* NiSi on AlGaSb2(110): r²SCAN interface energy E_int 0.94 J/m2
* ReSi on AlGaN2(0001): r²SCAN interface energy E_int 1.41 J/m2
* TiGa3 on O-terminated diamond(110): r²SCAN interface energy E_int -1.94 J/m2
* CoSi2 on Si(001): r²SCAN interface energy E_int 1.25 J/m2
* Ni3Ge on GaN(000-1): r²SCAN interface energy E_int 1.82 J/m2
* Pb on H-terminated diamond(110): r²SCAN interface energy E_int -0.53 J/m2
* Ta2C on SiGe(100): r²SCAN interface energy E_int 1.36 J/m2
* Pt on diamond(111): r²SCAN interface energy E_int 2.94 J/m2